Computed values

stannite Ag2ZnSnTe4
functional: r2SCAN50
calculated smallest valence-to-conduction band gap at the same k-point: 2.463 eV

tetragonal YGa3N4 in I-42m, No. 121, on the lattice of InGa3N4
functional: r2SCAN+D3(BJ)
calculated smallest valence-to-conduction band gap at the same k-point: 2.757 eV

trigonal In4N2PBi in P3m1, No. 156
functional: PBEsol
lowest zone-center optical phonon frequency (negative if imaginary): 11.83 1/cm

1T-MnSe2 in P-3m1, No. 164, +1.5% biaxial strain in the (0001) plane
functional: LDA
magnetization M: 0.94 μB per atom
observed: MnSe2 (P-3m1): saturation moment per atom = 1.3 μB (monolayer, film, approximate, MBE-grown on GaSe-seeded GaAs)